First-principles data

* orthorhombic URuB<sub>4</sub> (Cmmm, orthorhombic): DFT (LDA) density of electronic states g(E) within roughly 0.4 eV on either side of the Fermi level 0.965 states/eV per atom
* La3Pd2O7 (I4/mmm): PBEsol+U density of electronic states g(E) within roughly 0.4 eV on either side of the Fermi level 0.184 states/eV per atom
* trigonal In<sub>4</sub>B<sub>2</sub>P<sub>5</sub>Sb (P3m1, trigonal), cell parameters taken from Ga<sub>4</sub>B<sub>2</sub>P<sub>5</sub>Sb: hybrid DFT (HSE06) (remark: doubtful) density of electronic states g(E) within roughly 0.4 eV on either side of the Fermi level 0.080 states/eV per atom
* monoclinic RuSe<sub>4</sub> (C2/m, monoclinic): DFT (LDA) density of electronic states g(E) within roughly 0.4 eV on either side of the Fermi level 0.445 states/eV per atom
* trigonal Ni<sub>4</sub>Cu<sub>5</sub>Al<sub>3</sub> (P3m1, trigonal): DFT (PBEsol) density of electronic states g(E) within roughly 0.4 eV on either side of the Fermi level 0.468 states/eV per atom
* Zr8Zn4InGa3 (Immm), -1.5% biaxial strain in the (010) plane: DFT (r2SCAN) density of electronic states g(E) within roughly 0.4 eV on either side of the Fermi level 0.663 states/eV per atom, strain energy E<sub>s</sub> 3.352 meV per atom, mean in-plane stress σ<sub>∥</sub> (positive = tensile) -1.867 GPa
* orthorhombic Pt<sub>5</sub>Ga<sub>3</sub> (Pbam, orthorhombic), uniaxially strained by -3% along [001], zero transverse strain: hybrid DFT (HSE06) density of electronic states g(E) within roughly 0.4 eV on either side of the Fermi level 0.216 states/eV per atom, strain energy E<sub>s</sub> 13.28 meV per atom, σ<sub>uniaxial</sub> (tensile > 0) -9.803 GPa
* lacunar spinel Nb<sub>4</sub>GaS<sub>8</sub>, under an applied pressure of 4 GPa: DFT (PBEsol) density of electronic states g(E) within roughly 0.4 eV on either side of the Fermi level 0.468 states/eV per atom
* monoclinic Zr<sub>5</sub>TaRu<sub>8</sub>Ga<sub>2</sub> (P2/m, monoclinic): HISS density of electronic states g(E) within roughly 0.4 eV on either side of the Fermi level 0.230 states/eV per atom
* Cs3WO8 (I-42m): DFT (PBEsol) density of electronic states g(E) within roughly 0.4 eV on either side of the Fermi level 0.379 states/eV per atom
* orthorhombic ScMnSi (Pnma, orthorhombic), cell parameters taken from ScMnGe: hybrid DFT (HSE06) density of electronic states g(E) within roughly 0.4 eV on either side of the Fermi level 0.513 states/eV per atom, maximum local spin moment 3.791 Bohr magnetons
* GeC2P4 (Pn-3m): vdW-DF2 density of electronic states g(E) within roughly 0.4 eV on either side of the Fermi level 0.908 states/eV per atom
* tetragonal ZrMn<sub>2</sub>Zn<sub>3</sub> (P4/mmm, tetragonal): N12 density of electronic states g(E) within roughly 0.4 eV on either side of the Fermi level 0.789 states/eV per atom, maximum local spin moment 3.027 Bohr magnetons
* monoclinic Sn<sub>2</sub>Cr<sub>3</sub>Se<sub>8</sub> (C2/m, monoclinic): DFT (PBEsol) density of electronic states g(E) within roughly 0.4 eV on either side of the Fermi level 0.430 states/eV per atom, spin polarization near the Fermi level 32.93 %, maximum local spin moment 2.624 Bohr magnetons
* monoclinic Co<sub>3</sub>Ni<sub>3</sub>Ge<sub>2</sub>Si<sub>4</sub> (Pm, monoclinic): MS2 (remark: doubtful: the average over energy may be far from the value at the Fermi level itself, and can even change the other way) density of electronic states g(E) within roughly 0.4 eV on either side of the Fermi level 0.508 states/eV per atom
* orthorhombic Ru<sub>2</sub>PdNi<sub>3</sub>GeSi<sub>2</sub> (Amm2, orthorhombic), Amm2 site ordering, fraction of unlike pairs = 33%: DFT (PBEsol) density of electronic states g(E) within roughly 0.4 eV on either side of the Fermi level 0.549 states/eV per atom, energy per atom referenced to the Amm2-ordered phase with 67% unlike pairs -15.73 meV per atom